[HSE06] hexagonal AlGd₃S₇Zn (P6₃): computed Eg (direct) = 3.31 eV
[r2SCAN+rVV10, quasi-harmonic to first order] orthorhombic Ba₂CdTe₃ (Pnma): average linear thermal expansion coefficient from 300 to 1000 K calculated with r2SCAN = 16.4 ppm/°C, constant-volume thermal pressure coefficient at room temperature from the r2SCAN functional = 1.57 MPa/K, Grüneisen γ (300 K, r²SCAN) = 1.45, r²SCAN orientation-averaged coefficient of linear thermal expansion at room temperature = 16.2 ppm/°C